DFT results

## diffusion of the interstitial O along the Σ9 (221)[1-10] symmetric tilt grain boundary in CsCl-type RuAl
RPBE results
remark: not checked against measurements
segregation energy relative to the same defect in bulk RuAl (negative = favourable): -1.28 eV